First-principles data

Q: What does scalar-relativistic PBE0 give for an isolated pair of neutral Br and Xe atoms (lowest electronic state found, relative to the separate atoms) (remark: not checked against measurements)?
A: The E_int at R = 0.3 Å is 11002.5 eV, the E_int at R = 0.35 Å is 7511.9 eV, the E_int at R = 0.4 Å is 5203.7 eV, the E_int at R = 0.45 Å is 3683.4 eV, the E_int at R = 0.5 Å is 2701.6 eV and the E_int at R = 0.6 Å is 1563.1 eV.

Task: estimate the RPBE//rev-vdW-DF2 result for the reaction RhCl(PF3)2* + AlCl2* → Rh(PF3)2* + AlCl3* on Al/Rh-terminated RhAl(110) (remark: this method puts whole depositions too far uphill).
Answer: ΔE_rxn (species adsorbed separately) -0.72 eV

Q: What does r2SCAN+rVV10 give for a P atom (in Cl2P; bonded to 2 Cl, and to 2 Si of the surface) of reacted PCl3 (split into Cl2P (on Ni and Si) and Cl (on Si)) on clean NiSi(010) surface (indexed in Pnma with b as the shortest axis) (adsorbate coverage of 0.89 per nm²) (remark: the thin slab distorts; the surface is metastable, as it has a lower form; other products may be lower)?
A: The smallest bonded P–Cl distance is 2.06 Å, the length of the longest phosphorus–chlorine bond is 2.12 Å, the closest P–Si contact distance to the surface is 2.31 Å, the distance from P to the farthest surface Si atom bonded to it is 2.34 Å and the height above the topmost non-hydrogen atom of the adsorbate-free surface is 1.5 Å.

Q: What does HSE06 (partly with r2SCAN force constants) + T-matrix and Boltzmann transport give for H on As's site in zinc-blende AlAs (space group F-43m) (neutral, H relaxed off the site, like an interstitial beside a vacancy, 1e20 defects/cm³) (remark: the same calculation in r2SCAN missed its lab check)?
A: The phononic thermal conductivity kph at 200 K is 36.7 W m-1 K-1, the phononic thermal conductivity kph at 400 K is 23.1 W m-1 K-1 and the phononic thermal conductivity kph at 600 K is 17.6 W m-1 K-1.

Task: estimate the rev-vdW-DF2 result for the reaction MoF6* → MoF5* + F* on Mo(110) precovered with 5.3 CH3 per nm² (1.12 nm² cell) (remark: this method missed its lab check on clean surfaces' barriers; the barrier may be too high, as the path starts above the reactants' lowest state).
Answer: activation energy from the adsorbed reactant 0.48 eV and saddle-point energy with respect to the gaseous reactant -2.14 eV

Q: What does PBE0-D3(BJ) give for the gas-phase reaction GeCl3(OEt) → GeHCl3 + MeCHO?
A: The size of the imaginary frequency along the reaction coordinate at the transition state is 575 cm-1, the C···H separation in the TS structure for the bond undergoing scission is 1.775 Å, the Ge···O separation in the TS structure for the bond undergoing scission is 2.025 Å and the dTS(Ge-H), forming bond is 1.642 Å.

Task: estimate the binary-encounter-Bethe (BEB) theory on Hartree-Fock orbitals with an ωB97M-V threshold result for gaseous SnCl2 (name: tin dichloride) (remark: not checked against measurements).
Answer: total electron-impact ionization cross section at 100 eV 9.59 Å², total electron-impact ionization cross section at 200 eV 7.19 Å², total electron-impact ionization cross section at 500 eV 4.02 Å² and total electron-impact ionization cross section at 1000 eV 2.39 Å²

Q: What does HSE06 (partly with r2SCAN force constants) + T-matrix and Boltzmann transport give for As_N in 2H-aluminum nitride (neutral defect, directionally averaged) (remark: the same calculation in r2SCAN missed its lab check)?
A: The phonon thermal conductivity at 300 K and a defect density of 1 × 10¹⁷ cm⁻³ is 338 W m-1 K-1, the κ_lat(300 K) at a defect concentration of 1×10¹⁸ cm⁻³ is 325 W m-1 K-1, the lattice thermal conductivity at 300 K for a defect concentration of 1 × 10¹⁹ cm⁻³ is 262 W m-1 K-1, the phonon thermal conductivity at 300 K and a defect density of 1 × 10²⁰ cm⁻³ is 133 W m-1 K-1 and the phonon heat conductivity for 1 × 10²¹ defects per cubic centimeter at 300 K is 43.7 W m-1 K-1.

Q: What does ωB97M-V//ωB97X-D3(BJ) give for the gas-phase dissociation YCl3(NHMe2)⁻ → YCl3⁻ + HNMe2 (remark: not checked against measurements)?
A: The 0 K dissociation energy is 0.60 eV.

Task: estimate the LDA result for monolayer SnTe in the SnS structure (biaxial strain of +2%, optimized from a polar starting geometry) (remark: not checked against measurements).
Answer: armchair lattice constant 4.525 Å, a_zigzag 4.525 Å, thickness t between the top and bottom planes of atoms 3.06 Å, metal off-centring along the armchair axis 0.143 Å, in-plane dipole moment per unit area (2D polarization) 148 pC/m and effective charge per metal atom averaged over the polar displacement 6.6 e

Q: What does PBEsol ΔSCF on HSE06 geometries give for an O atom (bonded to 2 Si at 1.62 to 1.70 Å with an angle of 129°; 3.3 Å from the defect's centre; 1.1 Å into the amorphous SiO2 from the Si/SiO2 interface at the channel's lower face) at a Si dangling bond (backed by three Si) (charge -1; 0.3 Å into the Si from the Si/SiO2 interface at the channel's lower face) in a stack of HfO2/SiO2 on Si(001) (model 2) (remark: atoms' shifts narrowly missed their lab check; one small model of the interface)?
A: The ΔEB(O 1s) relative to the average inside the defect-free amorphous SiO2 on the upper channel surface is -1.44 eV, the initial-state part of the O 1s shift (relative to the mean line inside the amorphous SiO2 on the channel's upper face without the defect) is -0.71 eV and the final-state (screening) part of the O 1s shift (relative to the mean line inside the amorphous SiO2 on the channel's upper face without the defect) is -0.73 eV.

Q: What does PBEsol ΔSCF on r2SCAN+rVV10 geometries give for an Al atom (in CH3AlCl; bonded to Cl and C, and to O and 2 Ir of the surface) of reacted AlMe2Cl (split into CH3AlCl (on Ir and O) and CH3 (on O)) on Ir(111), with a quarter layer of O in fcc hollows (2×2) (coverage 0.98 per nm²) (remark: its lab check passed, but had no case like this; its calibration, in a metal, may not carry over; other products may be lower)?
A: The Al 2p3/2 core-level binding energy relative to EF (calibrated against one experimental peak) is 73.35 eV.

Task: estimate the PBEsol ΔSCF on r2SCAN+rVV10 geometries result for a surface C atom (bonded to H and 3 C; level with the surface's top heavy atom; one of 16 alike) of diamond(111), with one H on each top C atom.
Answer: C 1s ionization potential (IP, relative to vacuum, aligned to one experimental line) 288.47 eV and XPS chemical shift of C 1s from the substrate component 0.10 eV

Task: estimate the harmonic transition-state theory on rev-vdW-DF2 result for the reaction HCl* → Cl* + H* on Si-terminated C54-TiSi2(111) precovered with 10.3 Cl per nm² (simulation cell of 1.36 nm² in the surface plane) (remark: this method missed its lab check on clean surfaces' barriers; the layer has a lower arrangement that the search missed; the surface itself rearranges; counts from the reactant's rearranged layer; may include a further rebuilding of the surface; the saddle is mainly another motion than the bond's breaking).
Answer: log10 of the reactive sticking coefficient at 300 °C, neglecting site blocking by the layer -6.9

Task: estimate the vdW-DF2 result for Si2Cl6 adsorbed on bare NiAl(110) (coverage 1.08 per nm², intact) (remark: the same calculation in r2SCAN+rVV10 missed its lab check; at best metastable, as a reacted form is lower in r2SCAN+rVV10).
Answer: adsorption energy E_ads (negative = exothermic) -0.44 eV

Q: What does harmonic transition-state theory on optB88-vdW//rev-vdW-DF2 give for the reaction SiH2F* → SiHF* + H* on Mo/Si-terminated tetragonal MoSi2(110) (remark: the same calculation in rev-vdW-DF2 missed its lab check on barriers)?
A: The log10 of the rate constant of the forward reaction in s⁻¹ at 200 °C is 9.7, the log10 of the rate constant of the forward reaction in s⁻¹ at 300 °C is 10.3, the log10 of the rate constant of the forward reaction in s⁻¹ at 400 °C is 10.7 and the base-10 logarithm of the per-site reverse rate constant in s⁻¹ at 300 °C and unit coverages is 9.2.

Task: estimate the RPBE//r2SCAN+rVV10 result for the reaction O-H* + ZrCp(NMe2)3 → O-Zr(C5H5)(NMe2)2* + HNMe2 (first ligand exchange) on hydroxylated monoclinic ZrO2(-111) surface with a bridging OH density of 4.5 nm⁻² (1.33 nm² slab cell) (remark: not checked against measurements; a more strongly bound state lies off this path).
Answer: adsorption energy prior to reaction, negative for binding 1.26 eV

Task: estimate the transition-state theory on rev-vdW-DF2//r2SCAN+rVV10 (no better than guessing on published processes) result for the initial uptake of tetrakis(dimethylamido)hafnium after the inhibitor iodoethane (100 Pa; a layer with a one-molecule gap in each cell wherever it stays) on clean (110) surface of tungsten in comparison with amorphous HfO2 bearing 6.7 OH per square nanometer (precursor pressure at the surface 10 Pa) (remark: this method missed its lab check on sticking probabilities; first steps on ideal surfaces, not a film's selectivity; one patch of a glass that a learned potential made; this approach missed its lab check on selectivity; uptake on HfO2 may be too low; uptake on W(110) may be too high).
Answer: log10 uptake rate on W(110) minus log10 uptake rate on HfO2 at 150 °C -9.6, log10 uptake rate on W(110) minus log10 uptake rate on HfO2 at 250 °C -9.8 and log10 uptake rate on W(110) minus log10 uptake rate on HfO2 at 350 °C -9.8

Q: What does PBEsol give for N lattice sites left vacant at random in TaN (tantalum nitride) (space group Fm-3m) (concentration 24% on the nitrogen sublattice, 12.0 per 100 sites overall) (remark: the perfect host distorts too)?
A: The smallest nearest-neighbour separation between nitrogen atoms is 2.79 Å, the closest N···Ta contact is 2.08 Å and the smallest nearest-neighbour separation between tantalum atoms is 2.80 Å.

Task: estimate the transition-state theory on ωB97M-V//r2SCAN+rVV10 result for the reaction O-H* + AlMe3 → O-AlMe2* + CH4 (first ligand exchange) on amorphous InGaZnO4 with 6.9×10¹⁴ OH/cm² (1.16 nm² slab cell) (remark: r2SCAN+rVV10 missed its lab check on barriers; one patch of a glass that a learned potential made).
Answer: base-10 logarithm of the rate constant (s⁻¹) at 100 °C, with the adsorbed state as the initial state 6.1, base-10 logarithm of the rate constant (s⁻¹) at 200 °C, with the adsorbed state as the initial state 7.5, base-10 logarithm of the rate constant (s⁻¹) at 300 °C, with the adsorbed state as the initial state 8.3 and base-10 logarithm of the rate constant (s⁻¹) at 400 °C, with the adsorbed state as the initial state 9.0

Q: What does ωB97M-V//ωB97X-D3(BJ) give for gaseous SnClI2 (name: chlorodiiodotin) (remark: not checked against measurements; probably a little low, as the bonds to iodine come out too short)?
A: The vertical first electron affinity is 3.19 eV and the anion vertical electron detachment energy (VEDE) is 4.18 eV.

Q: What does HSE06 give for Pt_i in 4H-silicon carbide (lowest-energy structure on the migration pathway) (remark: not checked against measurements)?
A: The Ω_rel at q = 0 is 21.6 Å^3.

Task: estimate the LDA result for a bilayer of α-In2Se3-type In2S3 (fourfold side down) on α-In2Se3-type In2S3 (fourfold side up) in AcBbA AcCbA stacking (sites lettered from the bottom, anions in capitals) (remark: not checked against measurements; a layer's own planes slip at some shifts, so it may keep its form only by symmetry).
Answer: energy relative to AcBbA BaAcB stacking 75.86 meV per unit cell and interlayer spacing d (between the facing atomic planes) 3.675 Å

Task: estimate the LC-ωPBE-D3(BJ)/SMD//B3LYP-D4 with no outer waters and a literature proton hydration energy result for the aqueous equilibrium [In(C3H2O4)(H2O)4]⁺ ⇌ [In(C3H2O4)(OH)(H2O)3] + H⁺ (ligand, in any protonation state: malonate) (remark: the same calculation in ωB97M-V/SMD missed its lab check; the method's mean absolute error on like measurements is 4.1 log units).
Answer: pKa (25 °C) 2.7

Q: What does B3LYP-D4/C-PCM give for the second intermediate in Sn–O bond cleavage of Sn(OH)3-OSn(OH)3 (SnO2 cluster model) by HF in water (no further explicit waters, etchant at 1 mol/L, a path on which the metal first binds the new group; at this point: with the bond whole and a new group other than water on the metal)?
A: The Sn–O distance to the leaving group is 2.199 Å, the new Sn–F bond length is 2.006 Å and the ∠(new ligand–central atom–leaving group) is 179 degrees.

Task: estimate the HSE06 on r2SCAN+rVV10 geometries result for Hf0.5Zr0.5O2 (polar orthorhombic Pca2₁) doped with Gd on 6.25% of the cation sublattice and charge-balanced by vacancies on 1.56% of O sites ((111) film with εxx = εyy = -3% in the film plane, one Hf15Zr15Gd2O63 SQS supercell, homogeneous reversal, former spacer layers carrying the polarization afterwards and former polar layers acting as spacers) (remark: 4f levels left out).
Answer: calculated energy gap (at the transition state) 5.04 eV

Q: What does RPBE//r2SCAN+rVV10 give for the reaction O-Hf(C5H5)(NMe2)2* + H2S → O-Hf(C5H5)(NMe2)(SH)* + HNMe2 (co-reactant's ligand exchange; following O-H* + HfCp(NMe2)3 → O-Hf(C5H5)(NMe2)2* + HNMe2; the grafted Hf is bonded to one O of the surface) on α-cristobalite SiO2(101) with 4.9 single silanols per nm² (1.63 nm² cell) (remark: not checked against measurements)?
A: The adsorption energy prior to reaction, negative for binding is 0.01 eV, the E(separated products) − E(separated reactants) is -0.58 eV, the ΔE_rxn from the separated reactants to the separated products, at the most favourable site found is -0.74 eV, the reaction energy excluding product desorption (separated reactants to adsorbed products) is 0.32 eV and the desorption energy of the gas-phase product is -0.90 eV.

Task: estimate the LAK on r2SCAN geometries result for an O atom (bonded to 1 In and 2 Ga; 2.54 Å from the defect) at an O vacancy holding one H (charge +1; as H on metal; the missing O was bonded to 1 In and 3 Ga; nearest metals Ga at 2.0 Å, In at 2.3 Å, Ga at 2.4 Å, Ga at 2.9 Å and In at 3.6 Å) in In-Ga-O in the amorphous phase (In:Ga at. ratio 1:5) (remark: such values missed their lab check; a learned potential made the glass).
Answer: C_Q(¹⁷O) 4.22 MHz

Task: estimate the r2SCAN+rVV10 result for the pristine monoclinic HfO2(-111) slab after adding 3.1 HBr per nm² as adsorbate (lateral cell area of 1.31 nm²) (remark: a rebuilt layer, which a real surface needn't reach; from a provisional projection).
Answer: mean Br-Hf ICOHP for added Br bonded to 1 Hf -3.32 eV and ⟨ICOBI⟩(Br–Hf), added Br, CN_Hf = 1 0.57

Q: What does PBEsol give for ZrO2 (polar orthorhombic Pca2₁) doped with Ba on 9.38% of the cation sublattice and charge-balanced by vacancies on 4.69% of O sites (zero external stress, random alloy modelled by one Zr29Ba3O61 SQS) (remark: not checked against measurements; the polar phase is strongly distorted)?
A: The one third of the trace of the optical dielectric tensor is 5.34.

Q: What does r2SCAN+rVV10 give for perovskite CdZrO3 (stress-free, space group R3c) (remark: not checked against measurements)?
A: The mean bond distance around Cd is 2.306 Å, the d_min of Cd bonds is 2.220 Å, the ECoN(Cd) is 5.2, the max. Cd displacement from ideal site is 0.53 Å, the mean bond distance around Zr is 2.101 Å and the d_min of Zr bonds is 2.056 Å.

Task: estimate the HSE06 result for near-interfacial V_O defect with one F atom added, a-Al2O3 on a-InGaZn4O7 (depth in a-InGaZn4O7 = 2.2 Å, relative to interface 1) (remark: one site in one model).
Answer: total spin magnetisation in charge state +1 0.00 μB, minimum bond length at the F atom (F–Zn bond), charge state +1 2.095 Å and partial charge of the fluorine atom from intrinsic atomic orbitals, charge state +1 -0.79 e